Simulation summary

At the rSCAN level, monoclinic ordered Sb2SeS0.5Te1.5 (Cm, #8) (remark: doubtful: it includes the strain energy of another functional's geometry) shows an energy of mixing from Sb4S3Te3 and Sb4Se3Te3 in the Cm structure of 19.93 meV/atom.